Simulation summary

(010)-oriented monoclinic Cd<sub>2</sub>OS surface (space group Cm), 5.8 Å thick film; DFT-LDA; ionization potential: 5.89 eV